Calculated properties

Within HISS, C$_{\mathrm{O}}$ in hafnium oxide (HfO$_{2}$) (No. 29) (O site with 4 Hf ligands, mean bond length 2.18 Å, net spin moment 0 μB when the charge is +6 and 1 μB when it is +5, metastable geometry at charge +5) (remark: it has rearranged away from the named sites; one charge is never the lowest (negative U); an unsure charge correction; a lower structure may be missing; such barriers missed their lab check, and real ones can be far lower) is found to have a Marcus capture barrier (electron capture at charge +6) of 0.14 eV. Within HSE06, the Al$_{\mathrm{Si}}$-Au$_{\mathrm{Si}}$ complex in diamond cubic Si (charge 0, spin 1, about C3v symmetry, nucleus: Au with 3 Si at 2.42 Å and 1 Al at 2.56 Å, part of the defect and with the most spin) (remark: the ground state is unsure) is found to have a net spin on the atom (in its Voronoi cell) of 0.312 electrons, a net s spin on the atom (in its PAW sphere) of -0.009 electrons, a net p spin on the atom (in its PAW sphere) of 0.163 electrons and a net d spin on the atom (in its PAW sphere) of 0.054 electrons. Within PBEsol on r²SCAN geometries, In diffusion by exchange with a vacancy in molybdenum carbide (MoC) (No. 187) (on the C sublattice, in a pair with one C vacancy) (remark: the same calculation in r2SCAN missed its lab check; an upper bound) is found to have an activation energy of diffusion at a fixed vacancy concentration of 2.09 eV. Within r²SCAN+rVV10 on rev-vdW-DF2 geometries, an ordered monolayer of the alcohol C12H26O (R-OH → RO* + H*, R = dodecyl, H* on a surface anion) on pristine MgO(100) (1-molecule cell, 3.79 molecules/nm²) (remark: not checked against measurements; protons moved, so the layer isn't quite the equation's product) is found to have a reaction energy per molecule (from the uncoated surface and the gas, negative if favourable) of -1.69 eV. one O atom on free-standing pristine monolayer 1H-WSe2 (at the transition state for passing through) was studied in r²SCAN+rVV10 (remark: the highest hop lies on one face, not in the crossing), where its harmonic wavenumber of the guest with the sheet held still (highest mode) equals 678 cm-1, its harmonic wavenumber of the guest with the sheet held still (2nd highest mode) equals 100 cm-1 and its harmonic wavenumber of the guest with the sheet held still (3rd highest mode, negative if imaginary) equals -199 cm-1. Within r²SCAN, a vacancy of Te next to a vacancy of Te in ZnTe (F-43m) (in its lowest form at each charge) (remark: not checked against measurements) is found to have a relaxation volume (charge +2, Fermi level at the valence band top) of 20.4 Å³, a relaxation volume (charge +2, Fermi level at the conduction band bottom) of 52.8 Å³, a slope of the formation energy with tensile biaxial strain in the (001) plane (charge +2, Fermi level at the valence band top, minimum over orientations) of -60 meV/%, a slope of the formation energy with tensile biaxial strain in the (001) plane (charge +2, Fermi level at the valence band top, maximum over orientations) of -57 meV/%, a slope of the formation energy with tensile strain under uniaxial stress along [110] (charge +2, Fermi level at the valence band top, minimum over orientations) of -50 meV/% and a slope of the formation energy with tensile strain under uniaxial stress along [110] (charge +2, Fermi level at the valence band top, maximum over orientations) of -10 meV/%. Within r²SCAN, the Ti$_{\mathrm{Si}}$-H$_{\mathrm{i}}$ complex in β-Si$_{3}$N$_{4}$ (net magnetization 0 μB (q = -1), 1 μB (q = -2)) (remark: such values missed their lab check) is found to have an emission width at 0 K (hole capture at charge -2) of 0.55 eV. An O atom (bonded to 1 In, 1 Ga and 2 Zn; 3.31 Å from the defect) at an O vacancy holding two H (charge +2; as one H on metal and a hydroxyl; the missing O was bonded to 4 Zn; nearest metals Zn at 1.8 Å, Zn at 2.1 Å, Zn at 2.7 Å, Zn at 2.9 Å and Ga at 3.5 Å) in amorphous oxide with a metal composition of In:Ga:Zn = 1:3:6 was studied in r²SCAN (remark: such values missed their lab check; a learned potential made the glass), where its quadrupole coupling C_Q of ¹⁷O equals -3.60 MHz and its field-gradient asymmetry η equals 0.57. Within HISS, the Ge$_{\mathrm{Ga}}$-V$_{\mathrm{N}}$ complex in wurtzite GaN (net magnetization 1 μB (q = +1), 0 μB (q = 0)) (remark: such values missed their lab check) is found to have a relaxation energy (charge +1, from the geometry of charge 0) of 0.65 eV, a Huang Rhys factor (charge +1, from the geometry of charge 0) of 18, an effective phonon energy (charge +1, along the +1/0 configuration coordinate) of 30 meV, a relaxation energy (charge 0, from the geometry of charge +1) of 0.65 eV, a Huang Rhys factor (charge 0, from the geometry of charge +1) of 18 and an effective phonon energy (charge 0, along the +1/0 configuration coordinate) of 31 meV. Within r²SCAN, an In atom (bonded to 5 O; to 6 O without the defect; 2.50 Å from the defect) at an O vacancy (charge +2; the missing O was bonded to 3 In and 1 Zn; nearest metals In at 2.2 Å, Zn at 2.4 Å, In at 2.4 Å, In at 2.5 Å and Zn at 2.8 Å) in amorphous oxide with a metal composition of In:Ga:Zn = 2:1:3 (remark: such values missed their lab check, which had only other elements; a learned potential made the glass) is found to have a quadrupole coupling C_Q of ¹¹⁵In of 189 MHz and a field-gradient asymmetry η of 0.52. gaseous PH2(hmds) (name: (bis(trimethylsilyl)amino)phosphine) was studied in r²SCAN-D4//ωB97X-D3(BJ) (remark: not checked against measurements), where its vertical ionization energy equals 8.27 eV and its adiabatic ionization energy equals 7.25 eV. Within TASK on r²SCAN geometries, Si3Ge (P-4m2) with Sb on 1.04% of the Si sites (3.8×10²⁰ cm⁻³) (ordered alloy, periodic array of neutral dopants, site beside 2 Si and 2 Ge, at the undoped r2SCAN lattice, site symmetry mm2, no spin-orbit coupling) (remark: not checked against measurements; another form is close in energy, and other methods may prefer it) is found to have a Fermi level above the conduction band edge (undoped host with as many electrons in rigid bands) of 0.347 eV and a density of states at the Fermi level (undoped host with as many electrons in rigid bands) of 2.8e+21 per eV per cm³. A Ga atom (bonded to 5 O at 1.88 to 2.02 Å) (the lower in coupling of 2 such) in amorphous In-Ga oxide (In:Ga = 1:2) (defect-free, quenched sample 5) was studied in HSE06 on r²SCAN geometries (remark: such values missed their lab check; a learned potential made the glass), where its quadrupole coupling C_Q of ⁷¹Ga equals -11.0 MHz. the aqueous reaction H14F2Si10 (SMILES F[Si]1(F)[SiH]2[SiH2][SiH]3[SiH2][SiH]([SiH2]2)[SiH2][SiH]1[SiH2]3) + HOCl → HCl + H14F2OSi10 (SMILES F[Si]1(F)O[SiH]2[SiH2][SiH]3[SiH2][SiH]([SiH2]2)[SiH2][SiH]1[SiH2]3) (solutes in molecular (undissociated) form, 1 M in pure water, implicit solvation only) was studied in DLPNO-CCSD(T)/CBS//B3LYP-D4 plus ωB97M-V/SMD solvation (remark: checked against only a few measurements), where its Gibbs energy of reaction at 25 °C equals -435.7 kJ/mol. Within r²SCAN+rVV10, the band of the antisymmetric C-H stretch of CH3 bonded to Si (6 modes per cell) at the reacting site after the step Ge-H* + SiMe3(NMe2) → Ge-SiMe3* + HNMe2 on Ge(111), with one H on each top Ge atom (1.2 nm² cell) (remark: not checked against measurements; the product may have lower forms) is found to have an infrared intensity (per cell, field normal to the surface) of 15 km/mol. the gas-phase dissociative ionization e⁻ + AlMe2(iPr-amd) → AlMe(iPr-amd)⁺ + CH3 + 2 e⁻ (iPr-amd: N,N'-diisopropylacetamidinato) was studied in ωB97M-V//ωB97X-D3(BJ) (remark: not checked against measurements), where its thermochemical threshold energy at 0 K equals 8.43 eV. Within r²SCAN+rVV10, the reaction Br(g) → Br(surface) on initially bare Rh(111), after adsorbing 8.0 Br per nm² (0.75 nm² cell) (remark: this method missed its lab check; r2SCAN+rVV10's magnetism here may be an artefact) is found to have a mean reaction energy (from zero up to this coverage) of -3.02 eV. Within r²SCAN, Nb diffusion by exchange with a vacancy in intermetallic AuAl$_{2}$ (No. 225) (Al sublattice, paired with V_Al, rich limits at the elemental references or the onset of spontaneous vacancy formation, other compounds not considered) (remark: this method missed its lab check; diffusion in real samples may be far faster) is found to have an activation energy of diffusion with equilibrium vacancies (Au-rich) of 2.22 eV and an activation energy of diffusion with equilibrium vacancies (Al-rich) of 2.95 eV. V$_{\mathrm{Sn}}$ in cassiterite (SnO$_{2}$) (net magnetization 2 μB (q = -2), 1 μB (q = -3)) was studied in r²SCAN (remark: one charge is never the lowest (negative U); this method missed its lab check), where its transition level above valence band (-2/-3) equals 1.34 eV and its transition level below conduction band (-2/-3) equals 0.44 eV. Within LAK on r²SCAN geometries, an In atom (neighbours O at 2.07, 2.12, 2.13, 2.16 and 2.18 Å; nearest metal Zn at 3.19 Å; 4.91 Å from the defect) at an O vacancy holding one H (charge 0; as H on metal; the missing O was bonded to 2 In and 1 Zn; nearest metals In at 2.0 Å, In at 2.0 Å, Zn at 2.2 Å, Ga at 2.9 Å and Ga at 3.0 Å) in am-InGaZnO$_{4}$ (remark: not checked against measurements; a learned potential made the glass; it may ionize in a larger cell; the isotropic part lacks core polarization; this form is never the stable one in HSE06) is found to have an isotropic ¹¹⁵In hyperfine coupling of 49.2 MHz, a principal ¹¹⁵In hyperfine value (smallest in size) of 47.0 MHz, a principal ¹¹⁵In hyperfine value (middle in size) of 47.5 MHz and a principal ¹¹⁵In hyperfine value (largest in size) of 53.0 MHz. Within ωB97M-V//r²SCAN+rVV10 with a CCSD(T) cluster correction, the etch step (*O)3Si(OH) + HF(g) → (*O)3SiF + H2O(g) (HF replacing OH) on amorphous SiO$_{2}$ surface with an OH density of 4.1 nm⁻² (Si site with initial Si–O bond lengths of 1.60, 1.63, 1.64 and 1.64 Å, cell area 1.45 nm²) (remark: r2SCAN+rVV10 missed its lab check on barriers; one patch of a glass that a learned potential made; one site of one small amorphous model; the surface is metastable, as it has a lower form) is found to have an activation barrier (from the adsorbed state) of 1.49 eV. An O atom (bonded to 1 In and 2 Ga; 3.41 Å from the defect) at an O vacancy (charge 0; the missing O was bonded to 1 In and 2 Ga; nearest metals Ga at 1.5 Å, Ga at 1.7 Å, In at 2.2 Å, Ga at 3.5 Å and Ga at 3.6 Å) in amorphous ternary oxide containing indium and gallium in a mole ratio of 1 to 5 was studied in HSE06 on r²SCAN geometries (remark: such values missed their lab check; a learned potential made the glass), where its quadrupole coupling C_Q of ¹⁷O equals 4.43 MHz. Within r²SCAN+rVV10, the reaction Al-O + H2 → Al-H + H-O of one molecule with one Al-O bond in Al$_{3}$O$_{3}$N in non-crystalline form (at one 1.74 Å bond picked for a low transition state, with the attacked Al bonded to 3 O and 1 N, and the leaving O to 3 Al at angles of 117° and 126° to the bond, in the product) (remark: a learned potential made the glass; other bonds change too; the attacked bond doesn't fully break) is found to have a distance from the attacked Al to the leaving O of 1.86 Å, a distance from the attacked Al to the molecule's attacking H of 1.78 Å, a distance from the molecule's attacking H to the transferred H of 1.87 Å and a distance from the leaving O to the transferred H of 0.98 Å. Within r²SCAN on HSE06 geometries, Hf on Zr's site next to interstitial O in monoclinic ZrO2 (P21/c) (charge +1, spin 1/2, about C1 symmetry, nucleus: O with 1 O at 1.37 Å, 2 Zr at 2.19 to 2.30 Å and 1 Hf at 2.36 Å, 1.37 Å from the atom with the most spin) (remark: this charge is never the stable one; in a test radical the isotropic part was over 25% off the all-electron value) is found to have an isotropic ¹⁷O hyperfine coupling a of -25.6 MHz and an axial ¹⁷O hyperfine coupling b (A∥ = a + 2b) of -31.5 MHz.